Simulation summary

Task: estimate the DD-RSH-CAM result for a potassium-for-scandium substitution in ordered Sc0.125Al0.875N [Cm] (an ordered alloy).
Answer: d_min(K–N), q = -1 2.26 angstrom, displacement of K from the lattice site in charge state -1 0.25 angstrom, d_min(K–N), q = -2 2.34 angstrom and displacement of K from the lattice site in charge state -2 0.22 angstrom